Computed values

Formula	Symmetry	Functional	Result
YBe$_{13}$	#226	r2SCAN	ω$_{p}$ 4.18 eV; root mean square (RMS) electron velocity on the Fermi surface 5.94 ×10⁵ m/s; product of electrical resistivity ρ and carrier mean free path λ 17.7 ×10⁻¹⁶ Ω m²
La2Ag3Sn2	C2/m	r2SCAN	ω$_{p}$ 3.22 eV; root mean square (RMS) electron velocity on the Fermi surface 4.22 ×10⁵ m/s; product of electrical resistivity ρ and carrier mean free path λ 21.9 ×10⁻¹⁶ Ω m²; ω$_{p}$,min 2.47 eV; maximum plasma frequency 3.57 eV; resistivity–mean free path product along the best axis 18.8 ×10⁻¹⁶ Ω m²
AgCuSn2Te4	Fmm2	r2SCAN+rVV10	ω$_{p}$ 2.75 eV; root mean square (RMS) electron velocity on the Fermi surface 6.65 ×10⁵ m/s; product of electrical resistivity ρ and carrier mean free path λ 49.8 ×10⁻¹⁶ Ω m²; ω$_{p}$,min 1.29 eV; maximum plasma frequency 4.38 eV; resistivity–mean free path product along the best axis 23.2 ×10⁻¹⁶ Ω m²
HfAu$_{4}$	#62	r2SCAN	ω$_{p}$ 3.72 eV; root mean square (RMS) electron velocity on the Fermi surface 5.45 ×10⁵ m/s; product of electrical resistivity ρ and carrier mean free path λ 21.9 ×10⁻¹⁶ Ω m²; ω$_{p}$,min 2.81 eV; maximum plasma frequency 4.70 eV; resistivity–mean free path product along the best axis 14.6 ×10⁻¹⁶ Ω m²
LiFeP	P4/nmm	r2SCAN	ω$_{p}$ 1.21 eV; root mean square (RMS) electron velocity on the Fermi surface 2.62 ×10⁵ m/s; product of electrical resistivity ρ and carrier mean free path λ 95.6 ×10⁻¹⁶ Ω m²; ω$_{p}$,min 1.07 eV; maximum plasma frequency 1.28 eV; resistivity–mean free path product along the best axis 82.1 ×10⁻¹⁶ Ω m²
Sr$_{2}$RuNbO$_{6}$	#87	r2SCAN	ω$_{p}$ 2.14 eV; root mean square (RMS) electron velocity on the Fermi surface 2.92 ×10⁵ m/s; product of electrical resistivity ρ and carrier mean free path λ 33.0 ×10⁻¹⁶ Ω m²; ω$_{p}$,min 1.88 eV; maximum plasma frequency 2.26 eV; resistivity–mean free path product along the best axis 32.1 ×10⁻¹⁶ Ω m²
CaRu$_{2}$Ge$_{2}$	#139	r2SCAN	ω$_{p}$ 2.96 eV; root mean square (RMS) electron velocity on the Fermi surface 4.13 ×10⁵ m/s; product of electrical resistivity ρ and carrier mean free path λ 24.1 ×10⁻¹⁶ Ω m²; ω$_{p}$,min 2.17 eV; maximum plasma frequency 3.28 eV; resistivity–mean free path product along the best axis 19.9 ×10⁻¹⁶ Ω m²
ScMgCd2	Fm-3m	r2SCAN	ω$_{p}$ 5.30 eV; root mean square (RMS) electron velocity on the Fermi surface 8.10 ×10⁵ m/s; product of electrical resistivity ρ and carrier mean free path λ 14.3 ×10⁻¹⁶ Ω m²
Ag$_{2}$ZnAl$_{2}$	#15	r2SCAN	ω$_{p}$ 6.77 eV; root mean square (RMS) electron velocity on the Fermi surface 11.2 ×10⁵ m/s; product of electrical resistivity ρ and carrier mean free path λ 12.6 ×10⁻¹⁶ Ω m²; ω$_{p}$,min 5.60 eV; maximum plasma frequency 8.52 eV; resistivity–mean free path product along the best axis 8.38 ×10⁻¹⁶ Ω m²
Sn4Se3S2	C2/m	r2SCAN+rVV10	ω$_{p}$ 2.62 eV; root mean square (RMS) electron velocity on the Fermi surface 4.52 ×10⁵ m/s; product of electrical resistivity ρ and carrier mean free path λ 34.7 ×10⁻¹⁶ Ω m²; ω$_{p}$,min 2.19 eV; maximum plasma frequency 2.95 eV; resistivity–mean free path product along the best axis 29.1 ×10⁻¹⁶ Ω m²
Ba$_{5}$SnI$_{4}$	#87	r2SCAN+rVV10	ω$_{p}$ 2.80 eV; root mean square (RMS) electron velocity on the Fermi surface 5.47 ×10⁵ m/s; product of electrical resistivity ρ and carrier mean free path λ 35.2 ×10⁻¹⁶ Ω m²; ω$_{p}$,min 2.62 eV; maximum plasma frequency 3.14 eV; resistivity–mean free path product along the best axis 28.7 ×10⁻¹⁶ Ω m²
TaVPt$_{6}$	#123	r2SCAN	ω$_{p}$ 2.52 eV; root mean square (RMS) electron velocity on the Fermi surface 3.53 ×10⁵ m/s; product of electrical resistivity ρ and carrier mean free path λ 34.2 ×10⁻¹⁶ Ω m²; ω$_{p}$,min 2.34 eV; maximum plasma frequency 2.60 eV; resistivity–mean free path product along the best axis 32.0 ×10⁻¹⁶ Ω m²
BaCaPd	#11	r2SCAN	ω$_{p}$ 2.01 eV; root mean square (RMS) electron velocity on the Fermi surface 3.54 ×10⁵ m/s; product of electrical resistivity ρ and carrier mean free path λ 47.3 ×10⁻¹⁶ Ω m²; ω$_{p}$,min 1.52 eV; maximum plasma frequency 2.29 eV; resistivity–mean free path product along the best axis 36.3 ×10⁻¹⁶ Ω m²
Ni3In2S2	R-3m	r2SCAN	ω$_{p}$ 3.13 eV; root mean square (RMS) electron velocity on the Fermi surface 3.82 ×10⁵ m/s; product of electrical resistivity ρ and carrier mean free path λ 20.4 ×10⁻¹⁶ Ω m²; ω$_{p}$,min 2.28 eV; maximum plasma frequency 3.48 eV; resistivity–mean free path product along the best axis 16.7 ×10⁻¹⁶ Ω m²
GeTaSe4	C2/m	r2SCAN+rVV10	ω$_{p}$ 2.98 eV; root mean square (RMS) electron velocity on the Fermi surface 4.88 ×10⁵ m/s; product of electrical resistivity ρ and carrier mean free path λ 29.3 ×10⁻¹⁶ Ω m²; ω$_{p}$,min 1.29 eV; maximum plasma frequency 3.69 eV; resistivity–mean free path product along the best axis 17.5 ×10⁻¹⁶ Ω m²
K$_{4}$AmNb$_{5}$O$_{15}$	#12	r2SCAN	ω$_{p}$ 2.36 eV; root mean square (RMS) electron velocity on the Fermi surface 3.87 ×10⁵ m/s; product of electrical resistivity ρ and carrier mean free path λ 38.4 ×10⁻¹⁶ Ω m²; ω$_{p}$,min 2.32 eV; maximum plasma frequency 2.40 eV; resistivity–mean free path product along the best axis 37.1 ×10⁻¹⁶ Ω m²
La2Fe4Co13	R3m	r2SCAN	ω$_{p}$ 2.90 eV; root mean square (RMS) electron velocity on the Fermi surface 2.32 ×10⁵ m/s; product of electrical resistivity ρ and carrier mean free path λ 21.0 ×10⁻¹⁶ Ω m²; ω$_{p}$,min 2.85 eV; maximum plasma frequency 3.01 eV; resistivity–mean free path product along the best axis 19.7 ×10⁻¹⁶ Ω m²
MgSc$_{2}$Hf$_{3}$N$_{6}$	#12	r2SCAN	ω$_{p}$ 5.32 eV; root mean square (RMS) electron velocity on the Fermi surface 8.23 ×10⁵ m/s; product of electrical resistivity ρ and carrier mean free path λ 14.7 ×10⁻¹⁶ Ω m²; ω$_{p}$,min 5.14 eV; maximum plasma frequency 5.59 eV; resistivity–mean free path product along the best axis 13.4 ×10⁻¹⁶ Ω m²
BaAu	#221	r2SCAN	ω$_{p}$ 5.42 eV; root mean square (RMS) electron velocity on the Fermi surface 6.65 ×10⁵ m/s; product of electrical resistivity ρ and carrier mean free path λ 11.6 ×10⁻¹⁶ Ω m²
Mg$_{2}$WRh$_{3}$	#123	r2SCAN	ω$_{p}$ 5.90 eV; root mean square (RMS) electron velocity on the Fermi surface 5.58 ×10⁵ m/s; product of electrical resistivity ρ and carrier mean free path λ 8.42 ×10⁻¹⁶ Ω m²; ω$_{p}$,min 5.58 eV; maximum plasma frequency 6.05 eV; resistivity–mean free path product along the best axis 7.92 ×10⁻¹⁶ Ω m²
Ca$_{2}$Ni$_{3}$PdP$_{4}$	#115	r2SCAN	ω$_{p}$ 3.71 eV; root mean square (RMS) electron velocity on the Fermi surface 3.69 ×10⁵ m/s; product of electrical resistivity ρ and carrier mean free path λ 15.4 ×10⁻¹⁶ Ω m²; ω$_{p}$,min 2.90 eV; maximum plasma frequency 4.05 eV; resistivity–mean free path product along the best axis 13.2 ×10⁻¹⁶ Ω m²
TiNb$_{2}$Ge$_{6}$	#21	r2SCAN	ω$_{p}$ 3.62 eV; root mean square (RMS) electron velocity on the Fermi surface 5.98 ×10⁵ m/s; product of electrical resistivity ρ and carrier mean free path λ 24.0 ×10⁻¹⁶ Ω m²; ω$_{p}$,min 3.41 eV; maximum plasma frequency 3.97 eV; resistivity–mean free path product along the best axis 22.4 ×10⁻¹⁶ Ω m²
ZrAuAl	P-6m2	r2SCAN	ω$_{p}$ 4.25 eV; root mean square (RMS) electron velocity on the Fermi surface 5.06 ×10⁵ m/s; product of electrical resistivity ρ and carrier mean free path λ 14.4 ×10⁻¹⁶ Ω m²; ω$_{p}$,min 3.69 eV; maximum plasma frequency 5.19 eV; resistivity–mean free path product along the best axis 10.9 ×10⁻¹⁶ Ω m²
Hf$_{3}$NiAl$_{2}$C	#227	r2SCAN	ω$_{p}$ 1.54 eV; root mean square (RMS) electron velocity on the Fermi surface 1.66 ×10⁵ m/s; product of electrical resistivity ρ and carrier mean free path λ 40.5 ×10⁻¹⁶ Ω m²
Y$_{2}$IrSi	#38	r2SCAN	ω$_{p}$ 3.14 eV; root mean square (RMS) electron velocity on the Fermi surface 3.82 ×10⁵ m/s; product of electrical resistivity ρ and carrier mean free path λ 20.9 ×10⁻¹⁶ Ω m²; ω$_{p}$,min 1.85 eV; maximum plasma frequency 3.79 eV; resistivity–mean free path product along the best axis 15.7 ×10⁻¹⁶ Ω m²
Sc$_{6}$CoGa$_{5}$	#65	r2SCAN	ω$_{p}$ 2.67 eV; root mean square (RMS) electron velocity on the Fermi surface 3.26 ×10⁵ m/s; product of electrical resistivity ρ and carrier mean free path λ 25.3 ×10⁻¹⁶ Ω m²; ω$_{p}$,min 2.47 eV; maximum plasma frequency 2.80 eV; resistivity–mean free path product along the best axis 23.7 ×10⁻¹⁶ Ω m²
VCr$_{2}$Ge	#40	r2SCAN	ω$_{p}$ 2.47 eV; root mean square (RMS) electron velocity on the Fermi surface 2.38 ×10⁵ m/s; product of electrical resistivity ρ and carrier mean free path λ 20.4 ×10⁻¹⁶ Ω m²; ω$_{p}$,min 1.95 eV; maximum plasma frequency 3.05 eV; resistivity–mean free path product along the best axis 13.6 ×10⁻¹⁶ Ω m²
Mg$_{3}$NiPd$_{2}$Ga$_{3}$	#189	r2SCAN	ω$_{p}$ 5.53 eV; root mean square (RMS) electron velocity on the Fermi surface 7.51 ×10⁵ m/s; product of electrical resistivity ρ and carrier mean free path λ 12.9 ×10⁻¹⁶ Ω m²; ω$_{p}$,min 5.47 eV; maximum plasma frequency 5.55 eV; resistivity–mean free path product along the best axis 12.1 ×10⁻¹⁶ Ω m²
NiFe$_{2}$Se$_{4}$	#12	r2SCAN	ω$_{p}$ 2.89 eV; root mean square (RMS) electron velocity on the Fermi surface 4.37 ×10⁵ m/s; product of electrical resistivity ρ and carrier mean free path λ 27.0 ×10⁻¹⁶ Ω m²; ω$_{p}$,min 1.16 eV; maximum plasma frequency 3.74 eV; resistivity–mean free path product along the best axis 16.9 ×10⁻¹⁶ Ω m²
Ni4Zn9	I-43m	r2SCAN	ω$_{p}$ 4.59 eV; root mean square (RMS) electron velocity on the Fermi surface 4.30 ×10⁵ m/s; product of electrical resistivity ρ and carrier mean free path λ 11.0 ×10⁻¹⁶ Ω m²; spin polarization P of the electric current 8 %
PdPt7Si2	I4/mmm	r2SCAN	ω$_{p}$ 4.98 eV; root mean square (RMS) electron velocity on the Fermi surface 5.44 ×10⁵ m/s; product of electrical resistivity ρ and carrier mean free path λ 12.1 ×10⁻¹⁶ Ω m²; ω$_{p}$,min 3.67 eV; maximum plasma frequency 5.52 eV; resistivity–mean free path product along the best axis 10.1 ×10⁻¹⁶ Ω m²
BaPdGa	#57	r2SCAN	ω$_{p}$ 2.86 eV; root mean square (RMS) electron velocity on the Fermi surface 4.40 ×10⁵ m/s; product of electrical resistivity ρ and carrier mean free path λ 30.6 ×10⁻¹⁶ Ω m²; ω$_{p}$,min 1.73 eV; maximum plasma frequency 3.44 eV; resistivity–mean free path product along the best axis 22.9 ×10⁻¹⁶ Ω m²